Calculated properties

the gas-phase reaction MgPhCl → MgCl + Ph was studied in a collision-limit estimate on PBE0-D3(BJ) (remark: not checked against measurements), where its log10 of the upper limit to the high-pressure-limit rate constant (s⁻¹) at 200 °C equals -13.3, its log10 of the upper limit to the high-pressure-limit rate constant (s⁻¹) at 300 °C equals -7.8 and its log10 of the upper limit to the high-pressure-limit rate constant (s⁻¹) at 400 °C equals -4.0.
Within PBEsol, Cu4 on F-terminated α-Al2O3(0001) (bridging F density 15.3 nm⁻²) (unreacted with the surface) (remark: the same calculation in r2SCAN+rVV10 missed its lab check) is found to have an energy of the heaped or upright form less the flat-lying form of -0.10 eV.
An In atom (neighbours O at 2.03, 2.09, 2.16, 2.20 and 2.29 Å; nearest metal Ga at 2.95 Å) in reduced-density amorphous InGaZnO4 (ρ = 5.24 g cm⁻³) (defect-free, quenched sample 7) was studied in r2SCAN ΔSCF (remark: not checked against measurements; a learned potential made the glass), where its In 3d BE shift vs. mean In BE of the defect-free film equals 0.03 eV.
Pca2₁ Hf0.5Zr0.5O2 with Ga on 12.5% and Nb on 12.5% of the cation sites (stress-free, one quasi-random Hf12Zr12Ga4Nb4O64 cell) was studied in r2SCAN+rVV10, where its V/N_cation equals 33.00 Å³ and its d_polar, anion average, referenced to fluorite sites equals 0.231 angstrom.
Within CCSD(T)//ωB97X-D3(BJ), the dissociative (e,2e) ionization of gas-phase C2HF5 to CHF2⁺ and neutral CF3 (parent molecule: pentafluoroethane) is found to have a thermodynamic energy threshold E_thr at 0 K of 12.79 eV.
Within HSE06 on r2SCAN geometries, a Zn atom (bonded to 4 O; to 5 O without the defect; 2.10 Å from the defect) at an O vacancy (charge 0; the missing O was bonded to 2 In and 2 Zn; nearest metals Zn at 2.1 Å, In at 2.3 Å, Zn at 2.3 Å, In at 2.5 Å and Zn at 2.9 Å) in amorphous oxide with a metal composition of In:Ga:Zn = 5:1:6 (remark: such values missed their lab check; a learned potential made the glass; it may ionize in a larger cell) is found to have a ⁶⁷Zn NQCC (C_Q) of 24.5 MHz.
Within r2SCAN molecular dynamics, one impact of a neutral 25 eV He atom on pristine Si(100) in the p(2×2) asymmetric-dimer structure (incident along the normal, on a line that passes 1.79 Å from Si at the top and 0.84 Å from Si 1.4 Å below the top, slab at 0 K) (remark: one trajectory, not a mean) is found to have a kinetic energy of the remaining atoms at the end of the simulation (454 fs) of 5.62 eV, a rise in the system's potential energy when the run ends at 454 fs of 7.94 eV and a final energy loss to the surrounding solid through damping after 454 fs of 11.26 eV.
The B_Si–K_i pair in alpha-quartz silica (charge 0, C1 symmetry, local vibrational mode: the 2nd highest of 2, in a phonon gap) was studied in HSE06 at r2SCAN's lattice (remark: its lab check passed, but had no case like this; the structure may be metastable in r2SCAN; may lie within the host's longitudinal optical band), where its harm. freq. equals 919 cm^-1.
Within ωB97M-V//ωB97X-D3(BJ), gaseous Co(SiH3)(CO)3 (name: tricarbonyl(silyl)cobalt) is found to have an E(cation//cation) − E(cation//neutral) of -0.79 eV and an E(anion, optimized) − E(anion, neutral geometry) of -1.20 eV.
the second intermediate in the aqueous cleavage of the Si-N bond of Si(NH2)F2-NH2 (a cluster model of silicon nitride) by acid hydrolysis with H3O⁺ (3 further explicit waters, etchant at 1 mol/L, associative path; at this point: adduct) was studied in ωB97M-V/SMD//B3LYP-D4, where its WBI(Si–N_leaving) equals 0.43, its IAO charge on the central Si atom equals 1.94 e, its q_IAO(leaving N) equals -0.78 e and its Wiberg bond index of the newly formed Si–O bond equals 0.70.
Within ωB97X-D3(BJ), gaseous GaMe2(vinyl)⁺ (doublet, cation of: dimethyl(vinyl)gallium) is found to have a max Hirshfeld ρ_spin on one CH₃ ligand of 0.74 and a Hirshfeld spin density on the vinyl ligand of 0.05.
The etch step HF(g) → F (on 1 Pt) + H (on 1 O) (HF splitting its H-F bond, starting over Pt and O) on Pt(111), with a quarter layer of O in fcc hollows (2×2) (1.07 nm² cell) was studied in r2SCAN+rVV10 (remark: its electronic state is in doubt), where its qTS(Pt) of the reacting atom (Bader) equals 0.10 e, its qTS(O) of the reacting atom (Bader) equals -0.83 e, its qTS(F) of the reacting atom (Bader) equals -0.71 e and its qTS(H) of the reacting atom (Bader) equals 0.71 e.
Within r2SCAN, a Cr_Mg center in magnesium oxide (in its lowest form at each charge) (remark: the supercell may bias an open shell's anisotropy; not checked against measurements) is found to have a lower bound over defect orientations of the formation energy change per unit tensile biaxial strain in the (001) plane, charge +2, Fermi level at VBM of -20 meV/%, a maximum dE_f/dε over defect orientations for biaxial tensile strain in the (001) plane, q = +2, EF at the VBM of -10 meV/%, a minimum ∂E_form/∂ε over orientations, uniaxial tension along [110] with lateral relaxation, charge state +2, Fermi level at Ev of -9 meV/% and a max. dE_f/dε over orientations (uniaxial stress ∥ [110], tensile ε > 0, q = +2, EF = E_VBM) of -5 meV/%.
the a fault with a vector of about [0.43 -0.36 0.5], which began as the Al-rich antiphase boundary on (2 1 0) with displacement vector 1/2[1 -1 1] in CsCl-type IrAl was studied in r2SCAN (remark: it slid to another displacement vector as it relaxed), where its circumradius of the largest empty Delaunay sphere through the nuclei equals 1.77 angstrom.
the gas-phase dissociative ionization e⁻ + BBr3(NCMe) → BBr2(NCMe) + Br⁺ + 2 e⁻ (NCMe: acetonitrile) was studied in ωB97M-V//ωB97X-D3(BJ) (remark: not checked against measurements), where its thermodynamic energy threshold E_thr at 0 K equals 14.60 eV.
Within HSE06, tetragonal (P42/nmc) Hf0.5Zr0.5O2 with Ga on 18.8% of the cation sites and compensating vacancies on 4.69% of the O sites (stress-free, one quasi-random Hf13Zr13Ga6O61 cell) (remark: not checked against measurements; the tetragonal cell is distorted, and is tetragonal only on average) is found to have a direction-averaged optical permittivity of 4.33.
the reaction Ir(Cp)* → Ir(cyclo[CCHCHCHCH])* + H* on Ir(111) was studied in optB88-vdW//rev-vdW-DF2 (remark: this method puts whole depositions too far uphill), where its reaction energy relative to isolated adsorbed species, without coadsorbate interactions equals 0.75 eV.
Within RPBE//r2SCAN+rVV10, (cyclopentadienyl)tris(dimethylamido)hafnium adsorbed on bare C54-TiSi2(001) (1.57 nm² cell) (remark: not checked against measurements; the adsorbed molecule has a nearly broken bond; the slab has a lower form) is found to have an adsorption energy for molecular (undissociated) adsorption, negative if favorable of 0.78 eV.
Within B2GP-PLYP-D3(BJ)//ωB97X-D3(BJ), the gas-phase dissociative ionization e⁻ + ZnMePh → ZnMe + Ph⁺ + 2 e⁻ (remark: not checked against measurements) is found to have a thermodynamic energy threshold E_thr at 0 K of 11.75 eV.
a slab model of the orthorhombic Pca21 ZrO2 (011) surface (free-standing, 8 cation layers) (polar axis c, with 1 × (O replaced by N on the positive face and O replaced by F on the negative face) per 38 Å² cell) was studied in one-shot HSE06 on r2SCAN+rVV10 orbitals and geometries (remark: this method missed its lab check; the k-mesh can miss a band edge), where its bulk-referenced ionization potential of the positively polarized surface equals 7.17 eV and its ionisation energy from the bulk band edge (polarisation's negative face) equals 7.20 eV.
polar orthorhombic (Pca21) Hf0.5Zr0.5O2 with Ca on 3.12% of the cation sites and compensating vacancies on 1.56% of the O sites ((001) film at -3% biaxial strain, one quasi-random Zr16Hf15CaO63 cell) was studied in HSE06 on r2SCAN+rVV10 geometries (remark: not checked against measurements), where its calculated Eg (counting any defect levels) equals 5.18 eV.
Within r2SCAN, tetragonal Hf0.5Zr0.5O2:La,Nb (P42/nmc, 12.5% La and 12.5% Nb relative to all cations) (stress-free, one quasi-random Hf12Zr12La4Nb4O64 cell) (remark: not checked against measurements) is found to have a shortest pseudocubic lattice parameter of 5.159 angstrom, a length of the middle pseudocubic axis of 5.166 angstrom and a longest pseudocubic lattice constant of 5.262 angstrom.
A Si atom (in C2H6Si; bonded to 2 C, and to 3 W of the surface) of the adsorbed product of the step SiMe3* → SiMe2* + Me* (earlier: SiMe3(NMe2) dissociates at its bond to NMe2) on bare W(110) slab (coverage 0.88 per nm²) was studied in RPBE ΔSCF on r2SCAN+rVV10 geometries (remark: not checked against measurements; the product may have lower forms), where its core-level Si 2p3/2 binding-energy shift (relative to Si bonded to N and 3 C in gaseous SiMe3(NMe2), after adding the adsorbate-free surface's work function) equals -1.70 eV.
A Ge_Zr center in HZO (No. 2) (an ordered alloy) was studied in r2SCAN with HSE06 band edges (remark: the host's gap may be too narrow; the carriers probably lie mostly on the host's atoms), where its E(0/2-) - E_VBM equals 3.69 eV and its E_CBM - E(0/2-) equals 1.68 eV.